Computed values

| Compound | Space group | Case | Functional | Remark | Result |
|---|---|---|---|---|---|
| TiSi2 | P6222 | C40-type, [10-10] tensile loading, transverse and shear stresses relaxed | r²SCAN | - | ε_trans along [-12-10] at ε_axial = +15% -1.4 % |
| CoSi | P213 | B20 structure, uniaxial tension along [110] | r²SCAN | - | ε_trans along [001] at ε_axial = +1% -0.3 %; ε_trans along [001] at ε_axial = +2.5% -0.7 %; ε_trans along [001] at ε_axial = +5% -1.3 %; ε_trans along [001] at ε_axial = +7.5% -1.9 %; ε_trans along [001] at ε_axial = +10% -2.5 %; ε_trans along [001] at ε_axial = +12.5% -3.0 % |
| InP | F-43m | ordered alloy with Sn substituting for 1 of 8 In atoms, neutral In7SnP8 supercell, space group F-43m, uniaxial tension along [111], all other stress components relaxed | r²SCAN | - | lateral strain ε_lat normal to the plane containing the load axis and [1-10] at 15% longitudinal tensile strain -2.8 %; lateral strain ε_lat normal to the plane containing the load axis and [1-10] at 17.5% longitudinal tensile strain -2.9 %; lateral strain ε_lat normal to the plane containing the load axis and [1-10] at 18.8% longitudinal tensile strain -2.9 %; lateral strain ε_lat normal to the plane containing the load axis and [1-10] at 20% longitudinal tensile strain -2.8 % |
| Al3Sc | Pm-3m | Cu3Au-type (L1_2) structure, compressive loading along [111], other stress components fully relaxed | r²SCAN | - | transverse strain perpendicular to the loading direction and to [1-10] at 12% compressive strain 3.2 % |
| PtAl2 | Fm-3m | C1 (fluorite) structure, pulled along [100] with a hydrostatic tensile preload held at 2 GPa, other stresses relaxed, stress and strain net of the preload | r²SCAN | past the first instability in r2SCAN | ε_trans along [010] at ε_axial = +55% -11.9 %; ε_trans along [010] at ε_axial = +57.5% -12.1 %; ε_trans along [010] at ε_axial = +60% -12.3 % |
| Mo5Si3 | I4/mcm | W5Si3-type, uniaxial tension along [001], other stress components relaxed | r²SCAN | past the first instability in r2SCAN | lateral strain ε_lat normal to the plane containing the load axis and [100] at 25% longitudinal tensile strain -4.8 %; lateral strain ε_lat normal to the plane containing the load axis and [100] at 27.5% longitudinal tensile strain -5.1 %; lateral strain ε_lat normal to the plane containing the load axis and [100] at 30% longitudinal tensile strain -5.4 %; lateral strain ε_lat normal to the plane containing the load axis and [100] at 32.5% longitudinal tensile strain -5.7 %; lateral strain ε_lat normal to the plane containing the load axis and [100] at 35% longitudinal tensile strain -6.0 %; lateral strain ε_lat normal to the plane containing the load axis and [100] at 37.5% longitudinal tensile strain -6.3 % |
| AlN | P63mc | ordered alloy with C substituting for 1 of 8 Al atoms, wurtzite structure, neutral Al7CN8 supercell, space group Cm, uniaxial tension along [0001], all other stress components relaxed | r²SCAN | the cell distorts with no load, and only one orientation of that was followed | lateral strain ε_lat normal to the plane containing the load axis and [-12-10] at 12.8% longitudinal tensile strain -1.8 %; lateral strain ε_lat normal to the plane containing the load axis and [-12-10] at 13.1% longitudinal tensile strain -1.8 %; lateral strain ε_lat normal to the plane containing the load axis and [-12-10] at 13.4% longitudinal tensile strain -1.8 %; lateral strain ε_lat normal to the plane containing the load axis and [-12-10] at 13.8% longitudinal tensile strain -1.7 % |
| Cu | Fm-3m | ordered alloy with Zr substituting for 1 of 16 Cu atoms, charge-neutral Cu15Zr supercell (Fmmm) under uniaxial tensile stress along [110] | r²SCAN | - | ε_trans along [001] at ε_axial = +7.5% -8.1 %; ε_trans along [001] at ε_axial = +10% -13.3 % |
| RuO2 | P42/mnm | rutile-type structure, uniaxial tension along [100], other stresses relaxed | r²SCAN | run without spin, though a magnetic state lies lower at the highest stress; past the first instability in r2SCAN | lateral strain ε_lat normal to the plane containing the load axis and [010] at 32.5% longitudinal tensile strain -2.5 % |
| MoP | P-6m2 | WC-type structure, in tension along [0001], other stresses relaxed | r²SCAN | past the first instability in r2SCAN | lateral strain ε_lat normal to the plane containing the load axis and [2-1-10] at 32.5% longitudinal tensile strain -10.4 %; lateral strain ε_lat normal to the plane containing the load axis and [2-1-10] at 35% longitudinal tensile strain -10.9 %; lateral strain ε_lat normal to the plane containing the load axis and [2-1-10] at 37.5% longitudinal tensile strain -11.5 %; lateral strain ε_lat normal to the plane containing the load axis and [2-1-10] at 40% longitudinal tensile strain -12.1 %; lateral strain ε_lat normal to the plane containing the load axis and [2-1-10] at 42.5% longitudinal tensile strain -12.6 % |
| GeTe | R3m | polar rhombohedral structure, uniaxial tension along [2-1-10], other stresses relaxed | r²SCAN | past the first instability in r2SCAN | ε_trans along [01-10] at ε_axial = +5% -1.2 %; ε_trans along [01-10] at ε_axial = +7.5% -1.8 %; ε_trans along [01-10] at ε_axial = +10% -2.5 %; ε_trans along [01-10] at ε_axial = +12.5% -3.3 %; ε_trans along [01-10] at ε_axial = +15% -4.5 %; ε_trans along [01-10] at ε_axial = +17.5% -6.1 % |
| TiAl | P4/mmm | L1₀, uniaxial tension along [110], other stresses relaxed | r²SCAN | past the first instability in r2SCAN | lateral strain ε_lat normal to the plane containing the load axis and [001] at 16.2% longitudinal tensile strain -1.1 %; lateral strain ε_lat normal to the plane containing the load axis and [001] at 17.5% longitudinal tensile strain -0.9 % |
| HfC | Fm-3m | in tension along [110], other stresses relaxed | r²SCAN | past the first instability in r2SCAN | lateral strain ε_lat normal to the plane containing the load axis and [001] at 17.5% longitudinal tensile strain -2.1 %; lateral strain ε_lat normal to the plane containing the load axis and [001] at 20% longitudinal tensile strain -2.3 %; lateral strain ε_lat normal to the plane containing the load axis and [001] at 22.5% longitudinal tensile strain -2.4 %; lateral strain ε_lat normal to the plane containing the load axis and [001] at 25% longitudinal tensile strain -2.6 %; lateral strain ε_lat normal to the plane containing the load axis and [001] at 27.5% longitudinal tensile strain -2.9 %; lateral strain ε_lat normal to the plane containing the load axis and [001] at 30% longitudinal tensile strain -3.1 % |
| P | Cmce | black-P-type (axes a < c < b), uniaxial tensile stress along [010] | r2SCAN+rVV10 | - | lateral strain ε_lat normal to the plane containing the load axis and [100] at 1% longitudinal tensile strain 0.1 %; lateral strain ε_lat normal to the plane containing the load axis and [100] at 2.5% longitudinal tensile strain 0.2 %; lateral strain ε_lat normal to the plane containing the load axis and [100] at 5% longitudinal tensile strain 0.5 % |
| Ru | Fm-3m | under a constant hydrostatic tension of 2 GPa, in tension along [111], other stresses relaxed, stress and strain counted from the hydrostatic state | r²SCAN | past the first instability in r2SCAN | ε_trans along [1-10] at ε_axial = +20% -2.6 %; ε_trans along [1-10] at ε_axial = +22.5% -2.9 % |
| TiN | Fm-3m | ordered alloy with Mo substituting for 1 of 8 Ti atoms, neutral Ti7MoN8 cell of symmetry Fm-3m, in tension along [100], other stresses relaxed | r²SCAN | - | ε_trans along [010] at ε_axial = +1% -0.2 %; ε_trans along [010] at ε_axial = +2.5% -0.4 %; ε_trans along [010] at ε_axial = +5% -0.8 %; ε_trans along [010] at ε_axial = +7.5% -1.1 %; ε_trans along [010] at ε_axial = +10% -1.5 %; ε_trans along [010] at ε_axial = +12.5% -1.8 % |
| Ni | Fm-3m | under [111] uniaxial tensile stress | GGA-PBEsol | past the first instability in PBEsol | ε_trans along [1-10] at ε_axial = +15% -2.2 %; ε_trans along [1-10] at ε_axial = +17.5% -2.4 %; ε_trans along [1-10] at ε_axial = +20% -2.7 %; ε_trans along [1-10] at ε_axial = +22.5% -2.8 %; ε_trans along [1-10] at ε_axial = +25% -3.0 %; ε_trans along [1-10] at ε_axial = +27.5% -3.2 % |
| BAs | F-43m | under a constant hydrostatic pressure of 4 GPa, in tension along [100], other stresses relaxed, stress and strain counted from the hydrostatic state | r²SCAN | - | lateral strain ε_lat normal to the plane containing the load axis and [010] at 15% longitudinal tensile strain -1.7 %; lateral strain ε_lat normal to the plane containing the load axis and [010] at 17.5% longitudinal tensile strain -1.8 %; lateral strain ε_lat normal to the plane containing the load axis and [010] at 20% longitudinal tensile strain -1.8 %; lateral strain ε_lat normal to the plane containing the load axis and [010] at 22.5% longitudinal tensile strain -1.8 %; lateral strain ε_lat normal to the plane containing the load axis and [010] at 25% longitudinal tensile strain -1.7 %; lateral strain ε_lat normal to the plane containing the load axis and [010] at 27.5% longitudinal tensile strain -1.7 % |
| HfO2 | Pca21 | polar orthorhombic structure, axes b < c < a, in tension along [010], other stresses relaxed | r²SCAN | - | ε_trans along [100] at ε_axial = +1% -0.3 %; ε_trans along [100] at ε_axial = +2.5% -0.8 %; ε_trans along [100] at ε_axial = +5% -1.5 %; ε_trans along [100] at ε_axial = +7.5% -2.1 %; ε_trans along [100] at ε_axial = +10% -2.8 %; ε_trans along [100] at ε_axial = +12.5% -3.6 % |
| ZrN | Fm-3m | under [111] uniaxial tensile stress | r²SCAN | past the first instability in r2SCAN | ε_trans along [1-10] at ε_axial = +50% -5.1 % |
| AlP | F-43m | under [100] uniaxial tensile stress | r²SCAN | - | lateral strain ε_lat normal to the plane containing the load axis and [010] at 15% longitudinal tensile strain -3.7 %; lateral strain ε_lat normal to the plane containing the load axis and [010] at 17.5% longitudinal tensile strain -4.1 %; lateral strain ε_lat normal to the plane containing the load axis and [010] at 20% longitudinal tensile strain -4.4 %; lateral strain ε_lat normal to the plane containing the load axis and [010] at 22.5% longitudinal tensile strain -4.7 %; lateral strain ε_lat normal to the plane containing the load axis and [010] at 25% longitudinal tensile strain -4.8 %; lateral strain ε_lat normal to the plane containing the load axis and [010] at 27.5% longitudinal tensile strain -4.9 % |
| RuAl | Pm-3m | under [210] uniaxial tensile stress | r²SCAN | past the first instability in r2SCAN | ε_trans along [001] at ε_axial = +17.5% -4.2 %; ε_trans along [001] at ε_axial = +19.1% -4.6 %; ε_trans along [001] at ε_axial = +19.7% -4.7 %; ε_trans along [001] at ε_axial = +20% -4.8 %; ε_trans along [001] at ε_axial = +20.6% -5.2 %; ε_trans along [001] at ε_axial = +21.2% -6.7 % |
| TaC | Fm-3m | under [111] uniaxial tensile stress | r²SCAN | past the first instability in r2SCAN | lateral strain ε_lat normal to the plane containing the load axis and [1-10] at 27.5% longitudinal tensile strain -4.9 %; lateral strain ε_lat normal to the plane containing the load axis and [1-10] at 30% longitudinal tensile strain -5.5 %; lateral strain ε_lat normal to the plane containing the load axis and [1-10] at 32.5% longitudinal tensile strain -6.1 %; lateral strain ε_lat normal to the plane containing the load axis and [1-10] at 35% longitudinal tensile strain -6.8 %; lateral strain ε_lat normal to the plane containing the load axis and [1-10] at 37.5% longitudinal tensile strain -7.3 %; lateral strain ε_lat normal to the plane containing the load axis and [1-10] at 40% longitudinal tensile strain -7.9 % |
| ZrO2 | P42/nmc | tetragonal structure, in tension along [100], other stresses relaxed | r²SCAN | past the first instability in r2SCAN | ε_trans along [010] at ε_axial = +32.5% -10.8 %; ε_trans along [010] at ε_axial = +35% -11.0 %; ε_trans along [010] at ε_axial = +37.5% -11.2 %; ε_trans along [010] at ε_axial = +40% -11.5 % |